Simulation summary

At the WC level, CaZnGa4O8 in F-43m shows a ΔH_mix relative to ZnGa2O4 (Fd-3m) and CaGa2O4 (Fd-3m) of 13.84 meV per atom.